Simulation summary

Ge2H6Zn in P21/c was studied in r²SCAN+rVV10, where its volumetric mass density equals 3.038 g/cm3, its average nearest-neighbor distance equals 1.633 Å, its cell length a equals 4.503 Å, its lattice constant b equals 7.535 Å, its lattice parameter c equals 8.066 Å and its β angle of the conventional unit cell equals 120.1 °. MoSn2S4Se2 in C2/m (+1% biaxial strain in the (001) plane) was studied in r²SCAN+rVV10, where its net magnetization equals 0.22 Bohr magnetons per atom.